Calculated properties

HfSSe, sheet, +1.6% biaxial strain in its plane; LDA; conduction band minimum below the vacuum level 5.36 eV
Si4Ge2As3P3, 2D sheet; PBE (remark: doubtful); conduction band minimum below the vacuum level 3.82 eV
BiSbSeTe2, 2D sheet, biaxial strain ε_∥ = +4%; HSE06 (remark: doubtful); conduction band minimum below the vacuum level 4.93 eV
In2SeS, 2D sheet, biaxial strain ε_∥ = -2%; HSE03 (remark: doubtful); conduction band minimum below the vacuum level 4.23 eV